First-principles data

[DFT-HSE06] Sc-Rh-Zn-Sn compound Sc2Rh4ZnSn [R-3m, #166], (10-10) surface, 3.8 Å thick film: WF = 3.9 eV
[mBEEF] Ti-Nb-Ga compound TiNb2Ga4 [I4/mmm, #139], (101) surface, 12.6 Å thick film: WF = 4.6 eV